r2SCAN+rVV10 run on (0001) surface of β-Si3N4 bearing 6.0 NH2 and 6.0 NH per square nanometer, band of the scissor of NH2 bonded to Si (one mode per cell) at the reacting site before the step N-HfCl2(NH2)* + NH3 → N-HfCl(NH2)2* + HCl (earlier: HfCl4 binds at N-H and loses Cl as HCl, then NH3 replaces the grafted group's Cl with NH2, releasing HCl), cell area 1.5 nm² (remark: such values missed their lab check in r2SCAN+rVV10) finished: harmonic wavenumber = 1598 cm-1, harmonic wavenumber with D in place of H = 1185 cm-1
ωB97M-V/SMD//B3LYP-D4 run on breaking of the Al-P bond in a cluster model of AlP, Al(OH)2(H2O)-PH2, on reaction with HBr in the aqueous phase, extra explicit H2O: 3, etchant: 1 mol/L, preassociated, pathway: metal binds incoming ligand first (remark: this method missed its lab check; in ωB97M-V/SMD it lies below a neighboring minimum, so is no barrier from that side; includes the metal's uptake of water; the metal may hold too few waters) finished: Gibbs energy of the third transition state relative to the separated reactants (Al-P breaks, 25 °C) = -61.9 kJ/mol
r²SCAN run on Si3Ge (P-4m2) with Be on 6.25% of the Ge sites (7.5×10²⁰ cm⁻³), ordered alloy, periodic array of neutral dopants, at the undoped r2SCAN lattice, no spin-orbit coupling (remark: not checked against measurements) finished: Fermi level below the valence band edge (undoped host with as many holes in rigid bands) = 0.430 eV, density of states at the Fermi level (undoped host with as many holes in rigid bands) = 5.9e+21 per eV per cm³
r2SCAN+rVV10 run on ferroelectric orthorhombic (Pca2_1) Hf0.5Zr0.5O2(001) sandwiched between ZrN(110) electrodes under short-circuit conditions, t = 8 cation planes, cation-ordered alloy, rock-salt ZrN strained to lattice-match the film, sharp single-domain model, P measured from the cubic fluorite phase, layers counted from the interface P points away from (remark: not checked against measurements; the electrode is strained by up to 6.4%; an electrode reconstructed) finished: mean cation Bader charge in cation plane 7 = 2.63 e, mean cation Bader charge in cation plane 8 = 2.44 e
DD-RSH-CAM run on bixbyite Dy2O3, Nb_Dy defect, at the 8a Wyckoff position with 6 O nearest neighbours, average distance 2.28 Å (remark: a charge may not be stable) finished: lowest stable charge = -2 e
DFT-LDA run on perovskite SrZrO3 with 1 In for Zr and 1 Ta for Zr in 8 formula units, lowest arrangement found, stress-free, space group P-1, pseudocubic axes a ≤ b ≤ c (remark: the same calculation in PBEsol on the r2SCAN+rVV10 structure missed its lab check) finished: optical permittivity along a = 4.62, optical permittivity along b = 4.65, optical permittivity along c = 4.66
r²SCAN run on orthorhombic NiSi [Pnma], F-O pair (F off-centre on a vacant Si site and O off-centre on a vacant Ni site), MnP type structure, 96-site supercell, 2.47 Å apart, on lattice sites 2.26 Å apart, sharing no host neighbours, F beside 2 Ni, O beside 3 Si (remark: not checked against measurements; may include binding to the vacancies beside the guests; the interaction reaches far, so further shells and periodic images may matter) finished: binding energy (positive if they attract) = 0.995 eV
HSE run on t-HfO2, Li_Hf defect finished: distance from the Li atom to its nearest neighbour, O (charge +2) = 2.01 Å, displacement of the Li atom from the lattice site (charge +2) = 0.45 Å, distance from the Li atom to its nearest neighbour, O (charge +1) = 1.98 Å, displacement of the Li atom from the lattice site (charge +1) = 0.48 Å, distance from the Li atom to its nearest neighbour, O (charge -1) = 1.97 Å, displacement of the Li atom from the lattice site (charge -1) = 0.35 Å
r2SCAN with semicore states run on a-In–Ga–Zn–O with cation ratio In:Ga:Zn = 3:2:1, O atom (bonded to 1 In, 1 Ga and 1 Zn at 1.92 to 2.17 Å), undefected host, quenched structure no. 8 (remark: such values missed their lab check; a learned potential made the glass) finished: quadrupole coupling C_Q of ¹⁷O = 3.97 MHz
r2SCAN+rVV10 run on α-cristobalite SiO2(101) with 4.9 single silanols per nm², band of the Hf-N stretch of N bonded to two C and Hf (mixed with the rock of CH3 bonded to C; the highest in wavenumber of 3 such; one mode per cell) at the reacting site after the step O-H* + Hf(NEtMe)4 → O-Hf(NEtMe)3* + HNEtMe, 1.6 nm² cell (remark: not checked against measurements; the product may have lower forms) finished: infrared intensity (per cell, field normal to the surface) = 2.2 km/mol
RPBE run on a 3-atom Fe cluster on Cu(111), unreacted with the surface (remark: the same calculation in r2SCAN+rVV10 missed its lab check) finished: energy of the heaped or upright form less the flat-lying form = 1.09 eV
HSE run on ZrSiO4 [I41/amd], N on O's site next to a vacancy of O, charge 0, spin 1/2, about Cs symmetry, nucleus: Zr with 6 O at 2.07 to 2.27 Å and 1 N at 2.12 Å, 3.06 Å from the atom with the most spin (remark: this charge is never the stable one; the isotropic part lacks core polarization) finished: axial ⁹¹Zr hyperfine coupling b (A∥ = a + 2b) = -2.06 MHz
HSE06 ΔSCF on r2SCAN+rVV10 geometries run on Si0.5Ge0.5(100) surface with OH bound to the Si atom and H to the Ge atom of each dimer, on alternating sides of the row, Ti atom (in Cl3Ti; bonded to 3 Cl, and to O of the surface) of the adsorbed product of the step O-H* + TiCl4 → O-TiCl3* + HCl, areal coverage of 0.82 per square nanometer (remark: not checked against measurements; one random arrangement of the alloy; the product may have lower forms; less sure, as electrons probably drifted into a level that the hole pulls down; less sure for a transition metal in a compound) finished: core-level Ti 2p3/2 binding-energy shift (relative to Ti bonded to 4 Cl in gaseous TiCl4) = -3.50 eV
RPBE//r2SCAN+rVV10 run on hydroxylated bixbyite Y2O3 (111) surface, bridging OH density 3.1 nm⁻², following replacement of 2.1 OH nm⁻² by Br, 1.94 nm² surface cell finished: shift of the vacuum level from the unmodified surface (against the potential deep in the slab) = 1.38 eV
HSE06 on r2SCAN geometries run on a-In–Ga–Zn–O with cation ratio In:Ga:Zn = 3:1:1, O atom (bonded to 2 In and 2 Ga; to 1 In and 3 Ga without the defect; 2.64 Å from the defect) at an O vacancy holding two H (charge 0; as two H on metals; the missing O was bonded to 1 In and 2 Ga; nearest metals Ga at 2.0 Å, Ga at 2.2 Å, In at 2.7 Å, In at 3.4 Å and In at 3.6 Å) (remark: such values missed their lab check; a learned potential made the glass) finished: quadrupole coupling C_Q of ¹⁷O = 2.86 MHz
HSE run on wurtzite AlN [P6_3mc], Zr_Al–B_Al pair, charge -1, spin 1, about Cs symmetry, nucleus: N with 3 Al at 1.83 to 1.85 Å and 1 Zr at 2.40 Å, 2.4 Å from the atom with the most spin (remark: sensitive to the k-mesh) finished: net p spin on the atom (in its PAW sphere) = 0.016 electrons
optB88-vdW//rev-vdW-DF2 run on the reaction Ir(EtCp)(CO)2* → Ir(CO)2* + (EtCp)* on Ir(111) precovered with 1.9 (EtCp) per nm², 1.61 nm² cell (remark: the same calculation in rev-vdW-DF2 missed its lab check on clean surfaces' barriers; the barrier may be too high, as the path starts above the reactants' lowest state) finished: energy of the transition state relative to the gas-phase reactant = -2.22 eV, energy of the transition state less that on the clean surface, both relative to the gas = 0.92 eV
r2SCAN ΔSCF on r2SCAN+rVV10 geometries run on amorphous Al2O3 surface at a coverage of 7.2 OH per nm², C atom (bonded to N and 2 C; one of 2 alike) of intact adsorbed benzotriazole, areal coverage of 0.90 per square nanometer (remark: not checked against measurements; one small patch, and a learned potential made the glass; the surface is metastable, as it has a lower form) finished: core-level C 1s binding-energy shift (relative to C bonded to N and 2 C in gaseous benzotriazole, a mean over 2 such atoms) = -0.15 eV, initial-state part of the C 1s shift (relative to C bonded to N and 2 C in gaseous benzotriazole, a mean over 2 such atoms) = 0.76 eV, final-state (screening) part of the C 1s shift (relative to C bonded to N and 2 C in gaseous benzotriazole, a mean over 2 such atoms) = -0.91 eV
GGA-PBEsol run on bare Ru(0001) surface, band of the C-O stretch of O bonded to C and Ru (the higher in wavenumber of 2 such; one mode per cell) at the reacting site after the step W(CO)6 → W(CO)5* + CO*, cell area 1.0 nm² (remark: such values missed their lab check in r2SCAN+rVV10; the product may have lower forms) finished: harmonic wavenumber = 1508 cm-1
r2SCAN+rVV10 run on one Cr adatom at the A step of Pd(111), the step with a square microfacet (remark: this method missed its lab check on barriers; the slab's magnetism may be an artefact) finished: hopping barrier on the upper terrace = 0.083 eV, hopping barrier along the step's foot = 0.401 eV, barrier for descending the step by a hop, from its upper edge = 0.570 eV, Ehrlich-Schwoebel barrier by a hop (descent saddle less terrace saddle) = 0.569 eV, barrier for descending the step by exchange, from its upper edge = 0.295 eV, Ehrlich-Schwoebel barrier by exchange (descent saddle less terrace saddle) = 0.294 eV
r²SCAN run on a-In–Ga–Zn–O with cation ratio In:Ga:Zn = 2:1:3, O atom (bonded to 1 Ga and 3 Zn; 3.91 Å from the defect) at two interstitial H from a split H2 (charge 0; as one H on metal and a hydroxyl; the metals nearest to either H are Zn at 1.7 Å, Zn at 1.8 Å, Zn at 2.2 Å, In at 2.6 Å and In at 2.8 Å) (remark: such values missed their lab check; a learned potential made the glass) finished: quadrupole coupling C_Q of ¹⁷O = -1.51 MHz, field-gradient asymmetry η = 0.21
r2SCAN+rVV10 on rescaled r2SCAN geometries run on ZrSi2 [Cmcm], interstitial Cl, most stable site, Cl taken from HCl with release of H2 (remark: not checked against measurements) finished: solution energy (without zero-point energy) = 4.67 eV, solution energy (with zero-point energy from r2SCAN) = 4.67 eV
optB88-vdW//rev-vdW-DF2 run on layer of adsorbed dimethylacetamidinate ligands on the Al-terminated (100) facet of NiAl, 1.0 nm² cell, Me-amd: N,N'-dimethylacetamidinate (remark: not checked against measurements) finished: mean formation energy per adsorbate (1.0 per nm², against CH4(g), NH3(g) and H2(g)) = 1.42 eV, mean formation energy per adsorbate (2.0 per nm², against CH4(g), NH3(g) and H2(g)) = 1.47 eV, mean formation energy per adsorbate (3.0 per nm², against CH4(g), NH3(g) and H2(g)) = 1.65 eV, mean formation energy per adsorbate (4.0 per nm², against CH4(g), NH3(g) and H2(g)) = 2.26 eV
r²SCAN run on non-crystalline Ga-Zn oxide of metal composition Ga:Zn = 1:1, O atom (bonded to 1 Ga and 2 Zn; to 2 Ga and 1 Zn without the defect; 3.28 Å from the defect) at an O vacancy holding two H (charge 0; as two H on metals; the missing O was bonded to 2 Ga and 1 Zn; nearest metals Ga at 1.8 Å, Zn at 2.0 Å, Zn at 3.0 Å, Zn at 3.1 Å and Ga at 3.2 Å) (remark: such values missed their lab check; a learned potential made the glass; includes a lasting rearrangement of the glass) finished: quadrupole coupling C_Q of ¹⁷O = -4.97 MHz, field-gradient asymmetry η = 0.74
r2SCAN+rVV10 run on non-crystalline Zn2SiO4, reaction Si-O + H2 → Si-H + H-O of one molecule with one Si-O bond, for a representative 1.61 Å bond between the Si under attack (bound to 4 O) and the leaving-group O (bound to 1 Si and 2 Zn, at 118° and 148° to the bond) (remark: this method missed its lab check on reaction energies; a learned potential made the glass; the search is unsure in glasses with a metal; reducing the cations instead may be far more favourable; the attacked bond doesn't fully break) finished: free energy of reaction (each gas at 1 bar, 25 °C) = 1.73 eV, free energy of reaction (each gas at 1 bar, 400 °C) = 2.22 eV, free energy of reaction (each gas at 1 bar, 900 °C) = 2.88 eV
r2SCAN molecular dynamics run on bare W(110) surface, one impact of a neutral 25 eV H atom, target at 0 K, bombarded at normal incidence, line of incidence 0.87 Å from W in the surface plane and 0.84 Å from W 2.1 Å beneath it, depth zero at the highest host atom, negative on the vacuum side (remark: one trajectory, not a mean; leaves out the loss to the electrons, which may be larger) finished: kinetic energy of the projectile (at 0.1 fs) = 25.57 eV, kinetic energy of the projectile (at 1 fs) = 26.74 eV, kinetic energy of the projectile (at 1.9 fs) = 27.35 eV, kinetic energy of the projectile (at 2.8 fs) = 23.07 eV, kinetic energy of the projectile (at 3.8 fs) = 20.05 eV, kinetic energy of the projectile (at 4.7 fs) = 26.02 eV
harmonic transition-state theory on optB88-vdW//rev-vdW-DF2 run on reaction iPr-amd* → CH3CH(CH3)NCCH3* + CH3CH(CH3)N* on Co/Si-terminated CoSi2(110), iPr-amd: N,N'-diisopropylacetamidinate (remark: the same calculation in rev-vdW-DF2 missed its lab check on barriers) finished: log10 of the forward rate constant in s⁻¹ (200 °C) = 5.7, log10 of the forward rate constant in s⁻¹ (300 °C) = 6.9, log10 of the forward rate constant in s⁻¹ (400 °C) = 7.7, log10 of the backward rate constant in s⁻¹ (300 °C, per site at unit coverages) = -4.4
HSE06 (partly with r2SCAN force constants) + T-matrix run on diamond-cubic Ge [Fd-3m], Li_Ge defect, q = -3, Li displaced from the lattice site on relaxation, similar to a vacancy–interstitial complex (remark: not checked against measurements; rough, as its electronic state depends on the k-points; rough, as an atom is too loosely held to be harmonic) finished: lowest resonant phonon-scattering frequency (sharp or broad, from the scattering phase shifts) = 1.6 THz
PBEsol on r2SCAN geometries run on Nb4N3 [I4/mmm], Au substitutional on N, lowest of the nonequivalent sites, elemental-reference or zero-vacancy-energy bounds for the rich limits, equilibrium with other compounds disregarded (remark: not checked against measurements) finished: solution energy (Nb-rich, Au from bulk Au) = 5.41 eV, solution energy (N-rich, Au from bulk Au) = 8.13 eV
r2SCAN+rVV10//rev-vdW-DF2 run on CO* → C* + O* on I-precovered Mo(110) (6.2 I atoms/nm²), surface cell area 1.12 nm² (remark: not checked against measurements) finished: reaction energy (each species adsorbed separately) = -1.50 eV
PBEsol ΔSCF on r2SCAN+rVV10 geometries run on clean, distorted cubic TaN(100) surface, C atom (bonded to H and 2 C, and to Ta of the surface; C-C 1.37 to 1.49 Å, C-surface Ta 2.78 Å; one of 2 alike) of intact adsorbed pyridine, areal coverage of 0.65 per square nanometer (remark: not checked against measurements; the thin slab distorts; the surface is metastable, as it has a lower form; the slab is probably too thin, so it may be 0.4 eV off) finished: core-level C 1s binding-energy shift (relative to C bonded to H and 2 C in gaseous pyridine, the lower in binding energy of 2 such, after adding the adsorbate-free surface's work function) = -2.70 eV
HISS run on diamond cubic Si [Fd-3m], Sn_Si–Ga_Si pair, net spin moment: 1 μB for charge 0, 0 μB for charge -1 (remark: the pair isn't bound at some charges; from an extrapolated curve; such barriers missed their lab check, and real ones can be far lower) finished: classical capture barrier from the configuration-coordinate curves (electron capture at charge 0) = 0.95 eV, classical capture barrier from the configuration-coordinate curves (hole capture at charge -1) = 0.07 eV